Relaxed structures from a DFT study of Ru at the Σ7 (321)[-111] symmetric tilt grain boundary in fcc Ir

They can include metastable forms and reference structures, such as a clean host or a free molecule. Learned potentials proposed many of the starting structures, and made any amorphous part.

A slab (Ir143Ru), relaxed in r2SCAN with the first 24 atoms held:
144
Lattice="8.8796 -4.1531 0 2.2199 8.3061 0 0 0 37.08" pbc="T T F"
Ir 4.966 -2.221 16.586
Ir 2.746 1.932 16.586
Ir 9.406 1.932 16.586
Ir 4.966 0.387 17.135
Ir 2.747 4.539 17.135
Ir 9.406 4.539 17.135
Ir 7.329 -0.869 17.655
Ir 5.109 3.284 17.655
Ir 2.889 7.437 17.655
Ir 0.492 1.646 18.005
Ir 7.152 1.646 18.005
Ir 4.932 5.799 18.005
Ir 6.042 -2.507 19.076
Ir 3.822 1.646 19.076
Ir 1.602 5.799 19.076
Ir 3.999 -0.869 19.426
Ir 1.779 3.284 19.426
Ir 8.438 3.284 19.426
Ir 1.636 0.387 19.946
Ir 8.297 0.386 19.946
Ir 6.076 4.539 19.946
Ir 8.296 -2.221 20.495
Ir 6.076 1.932 20.495
Ir 3.856 6.085 20.495
Ir 9.525 -1.605 6.496
Ir 7.305 2.548 6.496
Ir 5.085 6.701 6.496
Ir 2.788 1.036 6.933
Ir 9.448 1.036 6.933
Ir 7.228 5.189 6.933
Ir 4.989 -0.463 7.405
Ir 2.769 3.69 7.405
Ir 9.428 3.69 7.405
Ir 7.229 -1.944 7.844
Ir 5.009 2.209 7.844
Ir 2.789 6.363 7.844
Ir 0.526 0.702 8.302
Ir 7.186 0.702 8.302
Ir 4.966 4.855 8.302
Ir 2.757 -0.736 8.905
Ir 9.417 -0.736 8.905
Ir 7.197 3.417 8.905
Ir 5.003 -2.207 9.434
Ir 2.783 1.946 9.433
Ir 9.443 1.946 9.433
Ir 5.009 0.461 9.933
Ir 2.789 4.614 9.933
Ir 9.449 4.614 9.933
Ir 7.226 -1.016 10.425
Ir 5.006 3.137 10.425
Ir 2.786 7.29 10.425
Ir 0.546 1.647 10.956
Ir 7.205 1.647 10.956
Ir 4.986 5.8 10.956
Ir 2.766 0.162 11.446
Ir 9.426 0.162 11.446
Ir 7.206 4.315 11.446
Ir 4.996 -1.328 11.952
Ir 2.776 2.825 11.952
Ir 9.435 2.825 11.952
Ir 7.204 -2.828 12.494
Ir 4.984 1.325 12.494
Ir 2.764 5.478 12.494
Ir 0.559 -0.159 12.984
Ir 7.219 -0.159 12.984
Ir 4.999 3.995 12.984
Ir 9.439 -1.636 13.5
Ir 7.219 2.517 13.5
Ir 5 6.67 13.5
Ir 2.777 1.043 14.032
Ir 9.437 1.043 14.032
Ir 7.217 5.196 14.031
Ir 4.998 -0.442 14.543
Ir 2.778 3.711 14.543
Ir 9.438 3.711 14.543
Ir 7.205 -1.934 15.062
Ir 4.985 2.219 15.062
Ir 2.765 6.372 15.062
Ir 0.547 0.732 15.559
Ir 7.207 0.732 15.56
Ir 4.987 4.885 15.559
Ir 2.777 -0.742 16.059
Ir 9.436 -0.742 16.06
Ir 7.217 3.411 16.059
Ir 6.107 -0.742 21.021
Ir 3.887 3.412 21.02
Ir 10.546 3.411 21.02
Ir 3.877 0.732 21.521
Ir 1.657 4.886 21.521
Ir 8.316 4.885 21.521
Ir 1.657 2.22 22.021
Ir 8.315 2.22 22.02
Ir 6.095 6.372 22.019
Ir 1.668 -0.442 22.538
Ir 8.328 -0.441 22.539
Ir 6.108 3.711 22.537
Ir 8.327 -3.108 23.044
Ir 6.107 1.043 23.048
Ir 3.886 5.197 23.05
Ir 6.11 -1.637 23.582
Ir 3.89 2.518 23.581
Ir 10.549 2.517 23.583
Ir 3.889 -0.159 24.097
Ir 1.669 3.992 24.095
Ir 8.33 3.993 24.098
Ir 1.654 1.324 24.589
Ir 8.315 1.326 24.589
Ir 6.095 5.477 24.588
Ir 8.327 -1.329 25.13
Ir 6.103 2.825 25.125
Ir 3.884 6.978 25.129
Ir 6.097 0.162 25.634
Ir 3.876 4.317 25.635
Ir 10.537 4.312 25.636
Ir 6.098 -2.509 26.125
Ir 3.877 1.649 26.123
Ir 1.657 5.808 26.132
Ir 3.894 -1.018 26.656
Ir 1.675 3.136 26.657
Ir 8.348 3.141 26.662
Ir 1.67 0.456 27.148
Ir 8.341 0.466 27.145
Ir 6.124 4.612 27.147
Ir 8.333 -2.221 27.648
Ir 6.115 1.947 27.646
Ir 3.881 6.104 27.646
Ir 6.09 -0.736 28.174
Ir 3.867 3.418 28.174
Ru 10.53 3.425 28.193
Ir 3.856 0.702 28.772
Ir 1.637 4.867 28.765
Ir 8.307 4.851 28.773
Ir 1.678 2.206 29.236
Ir 8.347 2.215 29.222
Ir 6.115 6.364 29.232
Ir 1.651 -0.462 29.671
Ir 8.319 -0.459 29.669
Ir 6.101 3.694 29.673
Ir 8.339 -3.123 30.141
Ir 6.113 1.033 30.146
Ir 3.899 5.193 30.14
Ir 6.195 -1.604 30.58
Ir 3.977 2.546 30.58
Ir 10.631 2.552 30.574

A slab (Ir143Ru), relaxed in r2SCAN with the first 24 atoms held:
144
Lattice="8.8796 -4.1531 0 2.2199 8.3061 0 0 0 37.08" pbc="T T F"
Ir 4.966 -2.221 16.586
Ir 2.746 1.932 16.586
Ir 9.406 1.932 16.586
Ir 4.966 0.387 17.135
Ir 2.747 4.539 17.135
Ir 9.406 4.539 17.135
Ir 7.329 -0.869 17.655
Ir 5.109 3.284 17.655
Ir 2.889 7.437 17.655
Ir 0.492 1.646 18.005
Ir 7.152 1.646 18.005
Ir 4.932 5.799 18.005
Ir 6.042 -2.507 19.076
Ir 3.822 1.646 19.076
Ir 1.602 5.799 19.076
Ir 3.999 -0.869 19.426
Ir 1.779 3.284 19.426
Ir 8.438 3.284 19.426
Ir 1.636 0.387 19.946
Ir 8.297 0.386 19.946
Ir 6.076 4.539 19.946
Ir 8.296 -2.221 20.495
Ir 6.076 1.932 20.495
Ir 3.856 6.085 20.495
Ir 9.525 -1.605 6.495
Ir 7.305 2.548 6.495
Ir 5.085 6.701 6.495
Ir 2.788 1.036 6.933
Ir 9.448 1.036 6.933
Ir 7.228 5.189 6.933
Ir 4.989 -0.463 7.404
Ir 2.769 3.69 7.404
Ir 9.428 3.69 7.404
Ir 7.228 -1.943 7.844
Ir 5.008 2.21 7.844
Ir 2.788 6.363 7.844
Ir 0.526 0.702 8.301
Ir 7.186 0.702 8.301
Ir 4.966 4.855 8.301
Ir 2.757 -0.736 8.905
Ir 9.416 -0.736 8.905
Ir 7.196 3.417 8.905
Ir 5.002 -2.207 9.433
Ir 2.783 1.946 9.433
Ir 9.442 1.946 9.433
Ir 5.008 0.461 9.932
Ir 2.789 4.614 9.932
Ir 9.448 4.614 9.932
Ir 7.226 -1.016 10.425
Ir 5.006 3.137 10.425
Ir 2.786 7.29 10.425
Ir 0.545 1.647 10.956
Ir 7.205 1.647 10.956
Ir 4.985 5.8 10.956
Ir 2.766 0.162 11.446
Ir 9.426 0.162 11.446
Ir 7.206 4.315 11.446
Ir 4.995 -1.328 11.952
Ir 2.776 2.825 11.952
Ir 9.435 2.825 11.952
Ir 7.204 -2.829 12.493
Ir 4.984 1.325 12.493
Ir 2.764 5.478 12.493
Ir 0.559 -0.159 12.984
Ir 7.219 -0.158 12.984
Ir 4.999 3.995 12.984
Ir 9.439 -1.636 13.499
Ir 7.219 2.517 13.499
Ir 5 6.67 13.499
Ir 2.777 1.043 14.031
Ir 9.437 1.043 14.031
Ir 7.217 5.196 14.031
Ir 4.998 -0.442 14.543
Ir 2.778 3.711 14.543
Ir 9.438 3.711 14.543
Ir 7.205 -1.934 15.062
Ir 4.985 2.219 15.062
Ir 2.765 6.372 15.062
Ir 0.547 0.732 15.559
Ir 7.207 0.732 15.559
Ir 4.987 4.885 15.559
Ir 2.777 -0.742 16.059
Ir 9.436 -0.742 16.059
Ir 7.216 3.411 16.059
Ir 6.106 -0.742 21.022
Ir 3.887 3.411 21.021
Ir 10.546 3.412 21.021
Ir 3.877 0.732 21.521
Ir 1.66 4.886 21.523
Ir 8.318 4.885 21.522
Ir 1.655 2.219 22.02
Ir 8.315 2.22 22.02
Ir 6.095 6.372 22.019
Ir 1.668 -0.442 22.539
Ir 8.329 -0.439 22.531
Ir 6.109 3.711 22.538
Ir 6.108 1.042 23.05
Ir 3.887 5.196 23.049
Ir 8.327 -3.109 23.051
Ir 6.11 -1.637 23.584
Ir 3.889 2.516 23.583
Ir 10.549 2.514 23.579
Ir 3.89 -0.159 24.098
Ir 1.668 3.993 24.099
Ir 8.33 3.995 24.097
Ir 1.654 1.324 24.588
Ir 8.316 1.323 24.588
Ir 6.093 5.477 24.585
Ir 8.326 -1.333 25.139
Ir 6.106 2.825 25.129
Ir 3.885 6.978 25.13
Ir 6.098 0.16 25.635
Ir 3.879 4.317 25.633
Ir 10.536 4.322 25.639
Ir 6.11 -2.505 26.132
Ir 3.875 1.646 26.125
Ir 1.655 5.8 26.126
Ir 3.901 -1.019 26.656
Ir 1.664 3.129 26.66
Ir 8.337 3.143 26.654
Ir 1.668 0.466 27.147
Ir 8.34 0.451 27.148
Ir 6.119 4.616 27.147
Ir 6.115 1.945 27.646
Ir 3.892 6.101 27.646
Ru 8.335 -2.204 27.651
Ir 6.099 -0.742 28.174
Ir 3.867 3.416 28.172
Ir 10.526 3.429 28.171
Ir 3.851 0.706 28.776
Ir 1.637 4.848 28.78
Ir 8.304 4.862 28.767
Ir 1.673 2.207 29.223
Ir 8.339 2.212 29.231
Ir 6.12 6.366 29.232
Ir 1.655 -0.458 29.674
Ir 8.322 -0.47 29.668
Ir 6.1 3.69 29.674
Ir 8.339 -3.11 30.134
Ir 6.119 1.036 30.143
Ir 3.9 5.19 30.144
Ir 6.197 -1.604 30.581
Ir 3.984 2.549 30.583
Ir 10.635 2.54 30.577

A slab (Ir143Ru), relaxed in r2SCAN with the first 24 atoms held:
144
Lattice="8.8796 -4.1531 0 2.2199 8.3061 0 0 0 37.08" pbc="T T F"
Ir 4.966 -2.221 16.586
Ir 2.746 1.932 16.586
Ir 9.406 1.932 16.586
Ir 4.966 0.387 17.135
Ir 2.747 4.539 17.135
Ir 9.406 4.539 17.135
Ir 7.329 -0.869 17.655
Ir 5.109 3.284 17.655
Ir 2.889 7.437 17.655
Ir 0.492 1.646 18.005
Ir 7.152 1.646 18.005
Ir 4.932 5.799 18.005
Ir 6.042 -2.507 19.076
Ir 3.822 1.646 19.076
Ir 1.602 5.799 19.076
Ir 3.999 -0.869 19.426
Ir 1.779 3.284 19.426
Ir 8.438 3.284 19.426
Ir 1.636 0.387 19.946
Ir 8.297 0.386 19.946
Ir 6.076 4.539 19.946
Ir 8.296 -2.221 20.495
Ir 6.076 1.932 20.495
Ir 3.856 6.085 20.495
Ir 9.526 -1.605 6.496
Ir 7.306 2.548 6.496
Ir 5.086 6.701 6.496
Ir 2.789 1.036 6.933
Ir 9.449 1.036 6.933
Ir 7.229 5.189 6.933
Ir 4.99 -0.463 7.404
Ir 2.77 3.69 7.404
Ir 9.429 3.69 7.404
Ir 7.229 -1.943 7.844
Ir 5.009 2.21 7.844
Ir 2.789 6.363 7.844
Ir 0.527 0.702 8.301
Ir 7.187 0.702 8.301
Ir 4.967 4.855 8.301
Ir 2.757 -0.736 8.905
Ir 9.417 -0.736 8.905
Ir 7.197 3.417 8.905
Ir 5.003 -2.207 9.433
Ir 2.783 1.946 9.433
Ir 9.443 1.946 9.433
Ir 5.009 0.461 9.933
Ir 2.789 4.614 9.933
Ir 9.449 4.614 9.933
Ir 7.226 -1.016 10.425
Ir 5.006 3.137 10.425
Ir 2.786 7.29 10.425
Ir 0.546 1.647 10.956
Ir 7.206 1.647 10.956
Ir 4.986 5.8 10.956
Ir 2.766 0.162 11.446
Ir 9.426 0.162 11.446
Ir 7.206 4.315 11.446
Ir 4.996 -1.328 11.952
Ir 2.776 2.825 11.952
Ir 9.436 2.825 11.952
Ir 7.205 -2.828 12.493
Ir 4.984 1.325 12.493
Ir 2.765 5.478 12.493
Ir 0.56 -0.159 12.984
Ir 7.22 -0.159 12.984
Ir 4.999 3.995 12.984
Ir 9.439 -1.636 13.5
Ir 7.22 2.517 13.499
Ir 5 6.67 13.5
Ir 2.777 1.043 14.031
Ir 9.437 1.043 14.032
Ir 7.217 5.196 14.031
Ir 4.998 -0.442 14.543
Ir 2.778 3.711 14.543
Ir 9.438 3.711 14.543
Ir 7.205 -1.934 15.062
Ir 4.985 2.219 15.062
Ir 2.765 6.372 15.062
Ir 0.547 0.732 15.559
Ir 7.207 0.732 15.559
Ir 4.987 4.885 15.559
Ir 2.777 -0.742 16.06
Ir 9.436 -0.742 16.059
Ir 7.217 3.411 16.059
Ir 6.107 -0.742 21.021
Ir 3.887 3.411 21.022
Ir 10.546 3.411 21.02
Ir 3.877 0.732 21.521
Ir 1.657 4.885 21.522
Ir 8.317 4.884 21.521
Ir 1.655 2.219 22.02
Ir 8.315 2.219 22.02
Ir 6.095 6.372 22.019
Ir 1.669 -0.443 22.539
Ir 8.329 -0.441 22.538
Ir 6.109 3.711 22.538
Ir 8.327 -3.111 23.05
Ir 6.107 1.042 23.049
Ir 3.886 5.195 23.05
Ir 6.111 -1.637 23.581
Ir 3.889 2.517 23.582
Ir 10.55 2.518 23.579
Ir 3.89 -0.159 24.097
Ir 1.67 3.995 24.1
Ir 8.33 3.993 24.098
Ir 1.654 1.32 24.584
Ir 8.316 1.324 24.59
Ir 6.094 5.477 24.588
Ir 8.326 -1.329 25.129
Ir 6.106 2.824 25.13
Ir 3.885 6.976 25.131
Ir 6.093 0.161 25.631
Ir 3.877 4.314 25.636
Ir 10.537 4.313 25.636
Ir 6.097 -2.507 26.125
Ir 3.875 1.646 26.126
Ir 1.657 5.793 26.141
Ir 3.898 -1.015 26.654
Ir 1.677 3.143 26.66
Ir 8.337 3.135 26.658
Ir 1.679 0.463 27.149
Ir 6.119 4.613 27.148
Ir 8.346 0.461 27.15
Ir 8.334 -2.202 27.647
Ir 6.117 1.943 27.646
Ir 3.892 6.098 27.648
Ir 6.089 -0.735 28.174
Ir 3.861 3.421 28.173
Ir 10.528 3.412 28.179
Ir 3.855 0.704 28.779
Ru 1.642 4.864 28.765
Ir 8.298 4.853 28.782
Ir 1.677 2.224 29.23
Ir 8.344 2.199 29.228
Ir 6.121 6.362 29.232
Ir 1.656 -0.47 29.678
Ir 8.338 -0.456 29.668
Ir 6.096 3.693 29.674
Ir 8.342 -3.111 30.14
Ir 6.119 1.037 30.146
Ir 3.889 5.184 30.144
Ir 6.199 -1.6 30.582
Ir 10.638 2.517 30.574
Ir 3.969 2.555 30.581
